Computed values

Task: estimate the GGA-PBEsol result for the band of the bend of OH bonded to Si (the lower in wavenumber of 2 such; 3 modes per cell) at the reacting site before the step O-H* + O-Ru(C5H5)* → (O)2Ru* + CpH (earlier: RuCp2 binds at O-H and loses Cp as CpH) on a-SiO2 with 4.1 surface OH sites per nm² (computational cell 1.5 nm² in area) (remark: such values missed their lab check in r2SCAN+rVV10; one small patch, and a learned potential made the glass).
Answer: mean harmonic wavenumber weighted by IR intensity 837 1/cm